First-principles data

compound & space group & case & functional & remark & result \\
\hline
ZrGa$_{2}$ & P6/mmm & under +4.5% shear between [0001] and [11-20] & r2SCAN+SOC & doubtful & mean Fermi speed 4.624 10⁵ m/s \\
PdNi$_{2}$Sn & P4/mmm & - & PBEsol & - & mean Fermi speed 1.646 10⁵ m/s; Hill shear modulus 79.23 GPa; E$_{Hill}$ 208.1 GPa; elastic stiffness c11 269.3 GPa; elastic stiffness c12 146.3 GPa; elastic stiffness c13 147.4 GPa \\
ScZrRh$_{2}$ & P4/mmm & - & PBEsol & doubtful & mean Fermi speed 3.761 10⁵ m/s \\
Ti$_{2}$VAu & P4/mmm & - & PBEsol & - & mean Fermi speed 3.204 10⁵ m/s; Hill shear modulus 45.71 GPa; E$_{Hill}$ 125.1 GPa; elastic stiffness c11 193.7 GPa; elastic stiffness c12 148.5 GPa; elastic stiffness c13 137.5 GPa \\
ScLa & P4/nmm & - & mBEEF & doubtful & mean Fermi speed 2.150 10⁵ m/s \\
MgZr$_{2}$Ga & P4/mmm & - & r2SCAN & doubtful & mean Fermi speed 3.501 10⁵ m/s; Drude plasma energy ħω_p along the c axis 2.937 eV \\
LaCu & P63/mmc & on the lattice of LaIr & WC & doubtful & mean Fermi speed 2.587 10⁵ m/s \\
Ba$_{2}$CoGa & R3m & +1% [11-20] uniaxial strain & MS-B86bl & doubtful & mean Fermi speed 1.949 10⁵ m/s \\
RuPt$_{3}$ & P4/mmm & - & r2SCAN & doubtful & mean Fermi speed 3.592 10⁵ m/s \\
SrGe$_{2}$Bi & P4/mmm & - & WC & doubtful & mean Fermi speed 5.406 10⁵ m/s \\
HfAgGa$_{2}$ & P4/mmm & - & r2SCAN & doubtful & mean Fermi speed 7.572 10⁵ m/s \\
LaInSiSn & Pmmm & constrained to the LaInGaSn lattice & LDA & doubtful & mean Fermi speed 6.832 10⁵ m/s \\
Pd$_{3}$Rh & Pm-3m & - & r2SCAN+D3(BJ)-ATM & doubtful & mean Fermi speed 2.716 10⁵ m/s \\
AuSbAs & P3m1 & - & HSE06 & doubtful & mean Fermi speed 10.58 10⁵ m/s \\
Ba$_{2}$PtGa & R3m & - & r2SCAN & doubtful & mean Fermi speed 2.366 10⁵ m/s \\
NbAu & Pmma & constrained to the NbPt lattice & r2SCAN & doubtful & mean Fermi speed 4.625 10⁵ m/s \\
Hf$_{2}$PdGa & Fm-3m & - & PBEsol & doubtful & mean Fermi speed 2.192 10⁵ m/s \\
SrHfAu2 & P4/mmm & - & HISS & doubtful & mean Fermi speed 5.350 10⁵ m/s \\
ScIn$_{2}$Al & P4/mmm & - & SCAN & doubtful & mean Fermi speed 6.051 10⁵ m/s \\
Ti$_{2}$WPt & Fm-3m & constrained to the Ti$_{2}$WCu lattice & r2SCAN & doubtful & mean Fermi speed 3.616 10⁵ m/s \\
ZnNbPt2 & P4/mmm & - & r2SCAN-L & doubtful & mean Fermi speed 5.865 10⁵ m/s \\
ScRhNiZn & F-43m & - & BLYP & - & mean Fermi speed 3.584 10⁵ m/s \\
WPt$_{2}$ & I4/mmm & - & SCAN & doubtful & mean Fermi speed 3.055 10⁵ m/s \\
L12 Pt3Ag & Pm-3m & - & PBEsol & doubtful & mean Fermi speed 4.042 10⁵ m/s \\